{"formula": "scandium lead niobium oxide (ScPb₂NbO₆)", "sg": "Amm2", "xc": "MACE-MPA-0 (machine-learned potential)", "formation energy from the elements [eV per atom]": -2.41}
{"formula": "tantalum niobium phosphide (TaNb₃P₄)", "sg": "P1", "case": "ordered C2 structure", "xc": "PBEsol", "average volume per atom [Å3/atom]": 15.5}
{"formula": "Y2Sc2AlN5", "sg": "R3m", "xc": "PBEsol", "formation energy from the elements [eV per atom]": -1.74}
{"formula": "strontium yttrium tantalum oxide (Sr₂YTaO₆)", "sg": "Amm2", "xc": "SevenNet-0 (machine-learned potential)", "formation energy from the elements [eV per atom]": -3.06}
{"formula": "TiSO₅", "sg": "Pnma", "case": "biaxial ε_∥ = -1.6%, (001) plane", "xc": "PBEsol", "remark": "doubtful", "hole conductivity effective mass (directional harmonic mean) [mₑ]": 1.416}
{"formula": "K₂CoSiO₄", "sg": "Pc", "xc": "PBE+U", "a [Å]": 5.561, "lattice parameter b [Å]": 5.589, "lattice parameter c [Å]": 9.674, "interaxial angle β in the conventional cell [degrees]": 125.0}
{"formula": "Ge₂N₂O", "sg": "Cmc2₁", "case": "biaxial ε_∥ = +0.5%, (001) plane", "xc": "PBE", "hole conductivity effective mass (directional harmonic mean) [mₑ]": 1.577, "energy relative to the unstrained structure [meV atom⁻¹]": 0.261, "direction-averaged in-plane stress σ_ip (positive for tension) [GPa]": 0.898}
{"formula": "GaIn₂P₂As", "sg": "P3m1", "xc": "PET-OMAD-S (machine-learned potential)", "average volume per atom [Å3/atom]": 24.5}
{"formula": "indium aluminum nitride (In₃AlN₄)", "sg": "C2/m", "case": "+2% uniaxial strain parallel to [010]", "xc": "SCAN", "calculated E_g^dir [eV]": 0.925}
{"formula": "WAl5", "sg": "P6322", "xc": "PBEsol", "formation energy from the elements [eV per atom]": -0.16}
{"formula": "RuCuAl4", "sg": "I422", "xc": "SevenNet-l3i5 (machine-learned potential)", "remark": "without LO-TO splitting", "highest optical phonon frequency at Γ [cm^-1]": 354}
{"formula": "Ru-Ni compound Ru₂Ni", "sg": "C2/m", "xc": "MACE-MPA-0 (machine-learned potential)", "average volume per atom [Å3/atom]": 13.0}